We ran a mean-field microkinetic model on optB88-vdW//rev-vdW-DF2 (worse than guessing on published processes) on thermal ALD of Al3Sc on Al/Sc-terminated Al3Sc(111) from ScBr3, then AlH3(N(CH3)3) (doses: 10 Pa for 2 s then 100 Pa for 10 s, with 5 s purges) (remark: this model missed its lab check; saturation is unsure, as dense layers rebuild the surface; growth, off the film's composition, with solid AlN favoured; the amount may depend on the film's assumed reach; the co-reactant alone keeps depositing its own metal; not yet steady) and found that its net GPC (Al, 400 °C) is 23 atoms/nm². We ran a mean-field microkinetic model on RPBE//rev-vdW-DF2 (worse than guessing on published processes) on thermal ALD of CuAl2 on Al/Cu-terminated θ-CuAl2(101) from Cu(P(CH3)3)(acac), then AlH3(N(CH3)3) (doses: 10 Pa for 2 s then 100 Pa for 10 s, with 5 s purges, acac: acetylacetonate) (remark: this model missed its lab check; growth from the precursor alone may be false; the precursor already loosens a ligand as it lands; the model has no sink for the precursor's carbon, so any that stays limits growth; saturation is unsure, as dense layers rebuild the surface; the cycles deposit an excess of the co-reactant's metal, with solid Al2O3 favoured; the co-reactant alone keeps depositing its own metal) and found that its net GPC (Al, 200 °C) is 2000 atoms/nm², its net GPC (Cu, 200 °C) is 0.15 atoms/nm², its net GPC (Al, 300 °C) is 1800 atoms/nm², its net GPC (Cu, 300 °C) is 0.011 atoms/nm², its net GPC (Al, 400 °C) is 1600 atoms/nm² and its net GPC (Cu, 400 °C) is 0.00 atoms/nm². When thermal ALD of Ni2Al3 on Al-terminated Ni2Al3(10-11) from Ni(dmap)2, then AlH(CH3)2 (doses: 10 Pa for 2 s then 100 Pa for 10 s, with 5 s purges, dmap: 1-dimethylamino-2-propoxide) is calculated with a mean-field microkinetic model on rev-vdW-DF2 (worse than guessing on published processes) (remark: this model missed its lab check; growth from the precursor alone may be false; the precursor already loosens a ligand as it lands; the model has no sink for the precursor's carbon, so any that stays limits growth; saturation is unsure, as dense layers rebuild the surface; by-products leave only because the model's crowding weakens their binding; the cycles deposit an excess of the co-reactant's metal, off the film's composition, with solid C favoured; the amount may depend on the film's assumed reach; the co-reactant alone keeps depositing its own metal), the net GPC (Al, 400 °C) is 1600 atoms/nm² and the net GPC (Ni, 400 °C) is 8.0 atoms/nm². When thermal ALD of NiAl on Al/Ni-terminated NiAl(110) from Ni(iPr-amd)2, then AlH(CH3)2 (doses: 10 Pa for 2 s then 100 Pa for 10 s, with 5 s purges, iPr-amd: N,N'-diisopropylacetamidinate) is calculated with a mean-field microkinetic model on optB88-vdW//rev-vdW-DF2 (worse than guessing on published processes) (remark: this model missed its lab check; the precursor already loosens a ligand as it lands; the model has no sink for the precursor's carbon, so any that stays limits growth; saturation is unsure, as dense layers rebuild the surface; no growth of NiAl, with solid AlN favoured; that may be false, as this functional puts deposition too far uphill; not yet steady), the net GPC (Al, 200 °C) is 0.040 atoms/nm² and the net GPC (Ni, 200 °C) is 0.016 atoms/nm². When thermal ALD of RhAl on Al/Rh-terminated RhAl(110) from Rh(Me-amd)(CO)2, then Al(N(CH3)2)3, then H2 (doses: 10 Pa for 2 s then 100 Pa for 10 s then 100 Pa for 10 s, with 5 s purges, Me-amd: N,N'-dimethylacetamidinate) is calculated with a mean-field microkinetic model on optB88-vdW//rev-vdW-DF2 (worse than guessing on published processes) (remark: this model missed its lab check; growth from the precursor alone may be false; the precursor already loosens a ligand as it lands; the model has no sink for the precursor's carbon, so any that stays limits growth; unlimited, CVD-like growth from an endless supply of gas, off the film's composition, with solid C favoured), the net GPC (Al, 100 °C) is 0.17 atoms/nm². When thermal ALD of CuAl on Al/Cu-terminated η2-CuAl(001) (axes b < c < a) from [Cu(Me-amd)]2, then Al(CH3CH(CH2)CH3)3 (doses: 10 Pa for 2 s then 100 Pa for 10 s, with 5 s purges, Me-amd: N,N'-dimethylacetamidinate) is calculated with a mean-field microkinetic model on optB88-vdW//rev-vdW-DF2 (worse than guessing on published processes) (remark: this model missed its lab check; growth from the precursor alone may be false; the precursor already loosens a ligand as it lands; the model has no sink for the precursor's carbon, so any that stays limits growth; the cycles deposit an excess of the co-reactant's metal, off the film's composition, with solid C favoured; the co-reactant alone keeps depositing its own metal), the net GPC (Al, 200 °C) is 29000 atoms/nm² and the net GPC (Cu, 200 °C) is 5.2 atoms/nm².